Computed values

We ran transition-state theory on rev-vdW-DF2//r2SCAN+rVV10 on the reaction O-H* + MoO2Cl2 → O-MoO2Cl* + HCl at a full inhibitor layer of butylphosphonic acid (bound by BuPO3H2 + OH* → PC4H10O3* + H2O; 3.4 per nm²), less one molecule per cell, on a-SiO2 with an OH site density of 4.1 sites/nm² (10 Pa gas pressure, 1.45 nm² cell) (remark: not checked against measurements; an unconfirmed saddle; one patch of a glass that a learned potential made; the separated products may be too high; the slab has a lower form; with estimated vibrations) and found that its log10 of the net rate per site in s⁻¹, ignoring competing reactions (250 °C) is -1.1, its log10 of the net rate per site in s⁻¹, ignoring competing reactions (400 °C) is -0.9 and its log10 of the net rate per site in s⁻¹, ignoring competing reactions (550 °C) is -0.7.